Task: estimate the G₀W₀@r2SCAN result for Ba$_3$Ir [Cmcm] (start: r²SCAN).
Answer: G0W0 electron lifetime at 2 eV 2.7 fs, G₀W₀ IMFP for 2 eV electrons 0.7 nm, τ$_h$ at 2 eV (G₀W₀) 5.2 fs, inelastic scattering length of holes at 2 eV in the G0W0 approximation 0.4 nm and G₀W₀ IMFP for 5 eV electrons 0.3 nm

Task: estimate the G₀W₀@r2SCAN result for Ba3N [P63/mcm] (start: r²SCAN).
Answer: G0W0 electron lifetime at 2 eV 1.9 fs, G₀W₀ IMFP for 2 eV electrons 0.5 nm, τ$_h$ at 2 eV (G₀W₀) 6.8 fs, inelastic scattering length of holes at 2 eV in the G0W0 approximation 0.6 nm and G₀W₀ IMFP for 5 eV electrons 0.2 nm

Q: What does G₀W₀@r2SCAN give for Ag$_3$Au$_2$Sb [P-62m]?
A: The G0W0 electron lifetime at 2 eV is 13.3 fs, the G₀W₀ IMFP for 2 eV electrons is 13.7 nm, the G₀W₀ IMFP for 5 eV electrons is 3.1 nm, the τ$_h$ at 2 eV (G₀W₀) is 14.9 fs and the inelastic scattering length of holes at 2 eV in the G0W0 approximation is 10.8 nm.

Task: estimate the G₀W₀@r2SCAN result for Ag$_2$HgZn$_2$ [I4/mmm].
Answer: G0W0 electron lifetime at 2 eV 18.5 fs, G₀W₀ IMFP for 2 eV electrons 23.5 nm, G₀W₀ IMFP for 5 eV electrons 4.8 nm, τ$_h$ at 2 eV (G₀W₀) 17.3 fs and inelastic scattering length of holes at 2 eV in the G0W0 approximation 18.4 nm

Task: estimate the G₀W₀@r2SCAN result for HfTi$_3$N$_4$ [Pm-3m].
Answer: G0W0 electron lifetime at 2 eV 2.4 fs, G₀W₀ IMFP for 2 eV electrons 0.5 nm, G₀W₀ IMFP for 5 eV electrons 0.3 nm, τ$_h$ at 2 eV (G₀W₀) 3.9 fs and inelastic scattering length of holes at 2 eV in the G0W0 approximation 3.0 nm

Q: What does G₀W₀@r2SCAN give for ThB4 [P4/mbm] (start: r²SCAN)?
A: The G0W0 electron lifetime at 2 eV is 10.7 fs, the G₀W₀ IMFP for 2 eV electrons is 3.1 nm, the τ$_h$ at 2 eV (G₀W₀) is 11.5 fs, the inelastic scattering length of holes at 2 eV in the G0W0 approximation is 3.5 nm and the G₀W₀ IMFP for 5 eV electrons is 0.6 nm.

Q: What does G₀W₀@r2SCAN give for Cs6PdH2 [P-3m1] (start: r²SCAN)?
A: The G0W0 electron lifetime at 2 eV is 1.7 fs, the G₀W₀ IMFP for 2 eV electrons is 0.4 nm, the τ$_h$ at 2 eV (G₀W₀) is 8.6 fs, the inelastic scattering length of holes at 2 eV in the G0W0 approximation is 0.6 nm and the G₀W₀ IMFP for 5 eV electrons is 0.2 nm.

Q: What does G₀W₀@r2SCAN give for ScTe [P-6m2]?
A: The G0W0 electron lifetime at 2 eV is 3.3 fs, the G₀W₀ IMFP for 2 eV electrons is 0.8 nm, the G₀W₀ IMFP for 5 eV electrons is 0.7 nm, the τ$_h$ at 2 eV (G₀W₀) is 12.1 fs and the inelastic scattering length of holes at 2 eV in the G0W0 approximation is 3.9 nm.

Task: estimate the G₀W₀@r2SCAN result for SbTe [Fm-3m].
Answer: G0W0 electron lifetime at 2 eV 6.0 fs, G₀W₀ IMFP for 2 eV electrons 8.7 nm, G₀W₀ IMFP for 5 eV electrons 2.7 nm, τ$_h$ at 2 eV (G₀W₀) 9.9 fs and inelastic scattering length of holes at 2 eV in the G0W0 approximation 11.3 nm

Q: What does G₀W₀@r2SCAN give for ZnGaAl$_2$ [P4/mmm]?
A: The G0W0 electron lifetime at 2 eV is 13.4 fs, the G₀W₀ IMFP for 2 eV electrons is 22.6 nm, the G₀W₀ IMFP for 5 eV electrons is 4.7 nm, the τ$_h$ at 2 eV (G₀W₀) is 12.4 fs and the inelastic scattering length of holes at 2 eV in the G0W0 approximation is 17.8 nm.

Task: estimate the G₀W₀@r2SCAN result for AgGa$_3$ [R-3m].
Answer: G0W0 electron lifetime at 2 eV 13.3 fs, G₀W₀ IMFP for 2 eV electrons 16.6 nm, G₀W₀ IMFP for 5 eV electrons 4.0 nm, τ$_h$ at 2 eV (G₀W₀) 12.4 fs and inelastic scattering length of holes at 2 eV in the G0W0 approximation 13.3 nm

Q: What does G₀W₀@r2SCAN give for TaW [Pm-3m]?
A: The G0W0 electron lifetime at 2 eV is 14.3 fs, the G₀W₀ IMFP for 2 eV electrons is 9.7 nm, the G₀W₀ IMFP for 5 eV electrons is 1.3 nm, the τ$_h$ at 2 eV (G₀W₀) is 4.4 fs and the inelastic scattering length of holes at 2 eV in the G0W0 approximation is 1.6 nm.

Q: What does G₀W₀@r2SCAN give for YScTi [P6$_3$/mmc] (start: r²SCAN)?
A: The G0W0 electron lifetime at 2 eV is 3.3 fs, the G₀W₀ IMFP for 2 eV electrons is 0.4 nm, the τ$_h$ at 2 eV (G₀W₀) is 1.5 fs, the inelastic scattering length of holes at 2 eV in the G0W0 approximation is 0.4 nm and the G₀W₀ IMFP for 5 eV electrons is 0.2 nm.

Q: What does G₀W₀@r2SCAN give for Pb2AsS [R-3m]?
A: The G0W0 electron lifetime at 2 eV is 16.1 fs, the G₀W₀ IMFP for 2 eV electrons is 10.8 nm, the G₀W₀ IMFP for 5 eV electrons is 1.9 nm, the τ$_h$ at 2 eV (G₀W₀) is 3.2 fs and the inelastic scattering length of holes at 2 eV in the G0W0 approximation is 2.0 nm.

Task: estimate the G₀W₀@r2SCAN result for Ba$_4$Pd [I4/mmm] (start: r²SCAN).
Answer: G0W0 electron lifetime at 2 eV 2.7 fs, G₀W₀ IMFP for 2 eV electrons 0.8 nm, τ$_h$ at 2 eV (G₀W₀) 2.9 fs, inelastic scattering length of holes at 2 eV in the G0W0 approximation 1.3 nm and G₀W₀ IMFP for 5 eV electrons 0.3 nm

Task: estimate the G₀W₀@r2SCAN result for NiRuSi$_4$ [P4/mmm].
Answer: G0W0 electron lifetime at 2 eV 15.3 fs, G₀W₀ IMFP for 2 eV electrons 7.1 nm, G₀W₀ IMFP for 5 eV electrons 2.2 nm, τ$_h$ at 2 eV (G₀W₀) 6.3 fs and inelastic scattering length of holes at 2 eV in the G0W0 approximation 2.3 nm

Task: estimate the G₀W₀@r2SCAN result for LiAg$_2$Sb [Cmcm].
Answer: G0W0 electron lifetime at 2 eV 14.0 fs, G₀W₀ IMFP for 2 eV electrons 10.5 nm, G₀W₀ IMFP for 5 eV electrons 2.6 nm, τ$_h$ at 2 eV (G₀W₀) 8.2 fs and inelastic scattering length of holes at 2 eV in the G0W0 approximation 5.7 nm

Task: estimate the G₀W₀@r2SCAN result for Ca2Ni [Pnma] (start: r²SCAN).
Answer: G0W0 electron lifetime at 2 eV 3.7 fs, G₀W₀ IMFP for 2 eV electrons 0.9 nm, τ$_h$ at 2 eV (G₀W₀) 2.5 fs, inelastic scattering length of holes at 2 eV in the G0W0 approximation 0.2 nm and G₀W₀ IMFP for 5 eV electrons 0.2 nm

Q: What does G₀W₀@r2SCAN give for Cu$_3$Au [I4/mmm]?
A: The G0W0 electron lifetime at 2 eV is 13.6 fs, the G₀W₀ IMFP for 2 eV electrons is 16.6 nm, the G₀W₀ IMFP for 5 eV electrons is 3.3 nm, the τ$_h$ at 2 eV (G₀W₀) is 19.3 fs and the inelastic scattering length of holes at 2 eV in the G0W0 approximation is 3.6 nm.

Q: What does G₀W₀@r2SCAN give for Au2Hg [Immm]?
A: The G0W0 electron lifetime at 2 eV is 14.9 fs, the G₀W₀ IMFP for 2 eV electrons is 18.7 nm, the G₀W₀ IMFP for 5 eV electrons is 4.9 nm, the τ$_h$ at 2 eV (G₀W₀) is 17.9 fs and the inelastic scattering length of holes at 2 eV in the G0W0 approximation is 17.7 nm.

Q: What does G₀W₀@r2SCAN give for HfGeSi [Cmcm] (start: r²SCAN)?
A: The G0W0 electron lifetime at 2 eV is 15.5 fs, the G₀W₀ IMFP for 2 eV electrons is 8.0 nm, the τ$_h$ at 2 eV (G₀W₀) is 17.1 fs, the inelastic scattering length of holes at 2 eV in the G0W0 approximation is 9.7 nm and the G₀W₀ IMFP for 5 eV electrons is 1.6 nm.

Q: What does G₀W₀@r2SCAN give for NiGe$_2$ [Fm-3m]?
A: The G0W0 electron lifetime at 2 eV is 9.6 fs, the G₀W₀ IMFP for 2 eV electrons is 8.4 nm, the G₀W₀ IMFP for 5 eV electrons is 3.8 nm, the τ$_h$ at 2 eV (G₀W₀) is 9.8 fs and the inelastic scattering length of holes at 2 eV in the G0W0 approximation is 3.7 nm.

Q: What does G₀W₀@r2SCAN give for CrB-type YSi?
A: The G0W0 electron lifetime at 2 eV is 6.4 fs, the G₀W₀ IMFP for 2 eV electrons is 4.1 nm, the G₀W₀ IMFP for 5 eV electrons is 0.9 nm, the τ$_h$ at 2 eV (G₀W₀) is 7.7 fs and the inelastic scattering length of holes at 2 eV in the G0W0 approximation is 1.9 nm.